Simulation summary

DD-PBE0 on HSE06 geometries gives a germanium-for-nitrogen substitution (Ge_N) in beta-Si₃N₄ (defect charge -2, S = 1/2, N position (3 × Si, d_avg = 1.74 Å), ~Cs point symmetry) (remark: this charge is never the stable one) a combined contribution of all germanium atoms to the net spin magnetisation of 0.00 electrons, a combined contribution of all nitrogen atoms to the net spin magnetisation of 0.37 electrons and a combined contribution of all silicon atoms to the net spin magnetisation of 0.62 electrons.